Calculated properties

rutile SnO2, calcium-on-tin substitution (CaSn), charge 0, spin 1, about C2v symmetry, nucleus: Ca with 6 O at 2.17 to 2.38 Å, part of the defect, 2.38 Å from the atom with the most spin by DD-PBE0 on HSE06 geometries → calcium-43 NQCC -4.26 MHz, ∫(ρ↑ − ρ↓) dV over the atom's Voronoi cell -0.007 electrons
cubic Y2O3 (Ia-3), Ca on Y's site, charge 0, spin 1/2, on the Y site with 6 O at a mean 2.28 Å, about C1 symmetry, nucleus: Ca with 6 O at 2.29 to 2.52 Å, part of the defect, 2.52 Å from the atom with the most spin by hybrid DFT (HSE06) (remark: a lower, rearranged state exists) → calcium-43 NQCC -4.34 MHz, η_EFG 0.32, ∫(ρ↑ − ρ↓) dV over the atom's Voronoi cell 0.000 electrons, s-projected spin magnetization within the atom's PAW sphere -0.001 electrons, spin-up minus spin-down p occupation in the atom's PAW sphere 0.001 electrons, integrated d spin density inside the atomic PAW sphere -0.001 electrons
α-Al2O3 (R-3c), Ca on Al's site next to Cl on O's site, charge +2, spin 1, about C1 symmetry, nucleus: Ca with 7 O at 2.09 to 2.84 Å and 1 Cl at 2.50 Å, part of the defect, 4.04 Å from the atom with the most spin by hybrid DFT (HSE06) → calcium-43 NQCC -3.87 MHz, η_EFG 0.87, ∫(ρ↑ − ρ↓) dV over the atom's Voronoi cell 0.030 electrons, s-projected spin magnetization within the atom's PAW sphere 0.007 electrons, spin-up minus spin-down p occupation in the atom's PAW sphere 0.010 electrons, integrated d spin density inside the atomic PAW sphere 0.020 electrons
β-Ga2O3 (C2/m, No. 12), calcium–germanium complex (CaGa–GeGa), charge +1, spin 1/2, on the Ga site with 4 O at a mean 1.84 Å and the Ga site with 6 O at a mean 2.00 Å, about C1 symmetry, nucleus: Ca with 6 O at 2.18 to 2.31 Å, part of the defect, 2.31 Å from the atom with the most spin by PBEsol on HSE06 geometries → calcium-43 NQCC -2.87 MHz, ∫(ρ↑ − ρ↓) dV over the atom's Voronoi cell -0.002 electrons
wurtzite GaN (P63mc), Ca on Ga's site next to Si on Ga's site, charge +1, spin 1/2, about C1 symmetry, nucleus: Ca with 4 N at 2.20 to 2.26 Å, part of the defect, 2.26 Å from the atom with the most spin by PBEsol on HSE06 geometries → calcium-43 NQCC -1.25 MHz, ∫(ρ↑ − ρ↓) dV over the atom's Voronoi cell 0.031 electrons
wurtzite AlN, carbon–calcium complex (CN–CaAl), charge +1, spin 1/2, about Cs symmetry, nucleus: Ca with 3 N at 2.17 to 2.23 Å and 1 C at 2.31 Å, part of the defect, 2.23 Å from the atom with the most spin by DD-PBE0 on HSE06 geometries (remark: this charge is never the stable one; the sign means little, as η is near 1) → calcium-43 NQCC 5.44 MHz